formula & space group & case & theory & ΔE$_{f}$ [eV] \\
\hline
RbTlBr$_{3}$ & R-3 & neutral Tl vacancy defect (site 2 of 2), supercell size: 40 atoms, reference: pure elements & PET-OMAD-S+D3(BJ) (machine-learned potential) & 1.3 \\
ScIn$_{2}$N$_{3}$ & Immm & neutral Sc-on-In antisite, supercell size: 30 atoms, reference: pure elements & DFT (r2SCAN) & -4.5 \\